Simulation summary

At the HSE06 level, a tetragonal Y₅PdAl₄(110) slab (P4/mmm, #123) (5.0 Å thick film) shows a theoretical band gap E_g of 0.0 eV. At the HSE06+D3(BJ) level, MnCoO4 (C2/m) (remark: doubtful: the k-points may have missed a band edge, or a crossing of bands) shows a theoretical band gap E_g of 2.5 eV. At the LDA level, monoclinic Ba₂Mg₂BiSbH₂ (P2₁/m, #11) shows a theoretical band gap E_g of 0.7 eV. According to HSE12s, a monoclinic Zr₂CoSi₂(010) slab (C2/m, #12) (7.7 Å thick film) has a theoretical band gap E_g of 0.0 eV.